First-principles data

At the r2SCAN+rVV10 level, C2/m TiO(20-1) on P4/nmm AcOBr(001) (remark: this method failed a lab check: work of separation) shows a work of separation (WoS) of 0.45 J m⁻².
According to r2SCAN+rVV10, Pm-3m Sr3SnO(111) on P63/mmc MoTe2(0001) has a d_min (film–substrate) of 3.44 Å and an interfacial dipole of -1.20 eV.
At the r2SCAN+rVV10 level, cubic MgAg(100)/cubic GaSb(110) shows a d_min (film–substrate) of 2.53 Å and an interfacial dipole of -0.23 eV.
At the HSE06 + spin-orbit coupling level, the Al0.5Ga0.5As0.9375P0.0625/GaAs heterojunction grown on GaAs(110) shows a conduction band offset (second layer relative to the first layer) of -0.337 eV, a valence band offset (first layer relative to the second layer) of -0.319 eV, a computed band gap of the first layer of 1.960 eV and a computed band gap of the second layer of 1.304 eV.
According to DFT-r2SCAN, a film of V3Rh on ZnO(000-1) has a γ_int of -0.75 J m⁻².
According to r2SCAN+rVV10, Fm-3m MgSe(100) on P63mc ZnO(11-20) has a work of separation (WoS) of 1.92 J m⁻², a d_min (film–substrate) of 2.03 Å and an interfacial dipole of -0.34 eV.
At the r2SCAN+rVV10 level, Bi(0001) on RuSi(110) (caesium chloride structure) shows an interfacial cleavage energy of 1.22 J m⁻², an adhesion energy Wad (capped at twice the metal's surface energy) of 0.62 J m⁻², a Young–Dupré contact angle of 0 ° and an interface spacing of 2.65 Å.
According to r2SCAN+rVV10 with HSE06 band edges, Fd-3m MgCu2(110) on P-4m2 InGaAs2(100) [zincblende (110)] (remark: this method failed a lab check: a barrier's change between two metals on one substrate) has a Schottky barrier Φn of -0.09 eV and a Schottky barrier Φp of 0.65 eV.
According to DFT-r2SCAN, the interface between a-Si0.7Sc0.3O1.85 and GaN (remark: a learned potential made the glass) has an insulator mass density ρ of 2.528 g/cm^3 and a high-frequency dielectric constant of the insulator of 2.528.
According to r2SCAN+rVV10, an Os(0001) coating on NiGe(011) (MnP structure) has an interfacial cleavage energy of 3.02 J m⁻², an adhesion energy Wad (capped at twice the metal's surface energy) of 3.02 J m⁻², a Young–Dupré contact angle of 100 ° and an interface spacing of 2.04 Å.
According to HSE06 + spin-orbit coupling, InAs0.9375P0.0625/InP on In0.8125Al0.1875As(001) has a conduction band offset (second layer relative to the first layer) of 0.436 eV, a valence band offset (first layer relative to the second layer) of 0.352 eV, a computed band gap of the first layer of 0.370 eV and a computed band gap of the second layer of 1.158 eV.
According to DFT-r2SCAN, a film of Co2P on β-Ga2O3(100) has a γ_int of 1.60 J m⁻².
According to r2SCAN+rVV10 with HSE06 band edges, mullite-type Bi2Al4O9(010) with a tetragonal Si3Ge(112) [diamond structure (110)] overlayer has a valence band offset (film relative to the substrate) of 2.99 eV and a conduction band offset (film relative to the substrate) of -0.04 eV.
At the a dielectric-dependent hybrid + spin-orbit coupling level, the KTaO3/YLu0.5Sc0.5O3 heterojunction grown on KTaO3(001) shows a valence band offset (first layer relative to the second layer) of -0.280 eV, a computed band gap of the first layer of 3.775 eV and a computed band gap of the second layer of 6.729 eV.
According to r2SCAN with HSE06 band edges, Sc3RuC4 on GaP(001) (remark: this method failed its lab check) has a Schottky barrier Φn of 0.85 eV and a Schottky barrier Φp of 1.38 eV.
According to r2SCAN+rVV10, cubic TaIr3(110)/monoclinic ScAl3N4(010) [wurtzite (11-20)] (remark: this method failed a lab check: work of separation) has a work of separation (WoS) of 2.60 J m⁻².